Calculated properties

Q: What does r2SCAN give for Ca₃P₃N₇ (space group #13) (at 300 K)?
A: The median free path (heat carriers) is 2.5 nm, the median speed (heat carriers) is 3.1 km/s and the median lifetime (heat carriers) is 0.91 ps.

Task: estimate the r2SCAN result for MgZn₂F₆ (space group #136).
Answer: mean phonon frequency (Mg) 344 cm-1, mean phonon frequency (Zn) 191 cm-1 and mean phonon frequency (F) 298 cm-1